Computed values

With PBEsol, we obtain for a Be-for-C substitution in 3C-carborundum (charge +4, Be relaxed off the site, like an interstitial beside a vacancy) (remark: from a small supercell, whose images affect the defect strongly) a distance from Be to C (the 3 nearest C among the neighbors of Be and of its starting site) of 1.83 Å, a stretching force constant between Be and C (the 3 nearest C among the neighbors of Be and of its starting site) of 4.8 eV/Å², a distance from Be to Si (the 3 nearest Si among the neighbors of Be and of its starting site) of 2.30 Å, a stretching force constant between Be and Si (the 3 nearest Si among the neighbors of Be and of its starting site) of 4.9 eV/Å², a distance from Be to Si (the 4th to 6th nearest Si among the neighbors of Be and of its starting site) of 2.34 Å and a stretching force constant between Be and Si (the 4th to 6th nearest Si among the neighbors of Be and of its starting site) of 3.6 eV/Å².